DFT results

Q: What does optB86b-vdW on r2SCAN geometries give for La in solid solution in titanium trialuminide [I4/mmm] (element-rich limits at μ_i = μ_i(pure element) or where a vacancy formation energy reaches zero, other compounds neglected) (remark: the same calculation in r2SCAN missed its lab check)?
A: The equilibrium activation energy of diffusion by Al vacancies, from its most stable site (Ti-rich) is 2.56 eV and the equilibrium activation energy of diffusion by Al vacancies, from its most stable site (Al-rich) is 4.47 eV.